Computed values

- BaLaAl4 (F-43m): r²SCAN lightness in the CIE L*a*b* color space 81, a* (CIELAB colour) -1, CIELAB b* (+ yellow, − blue) 0.00, chroma C* 1
- MgInGa4 (Immm): r²SCAN lightness in the CIE L*a*b* color space 90, a* (CIELAB colour) 0.00, CIELAB b* (+ yellow, − blue) -4, chroma C* 4
- MgCoGa5 (P4/mmm): r²SCAN lightness in the CIE L*a*b* color space 84, a* (CIELAB colour) 3, CIELAB b* (+ yellow, − blue) -2, chroma C* 4
- Ba2TaNb4O9 (P4/mmm): r²SCAN lightness in the CIE L*a*b* color space 65, a* (CIELAB colour) -6, CIELAB b* (+ yellow, − blue) 17, chroma C* 18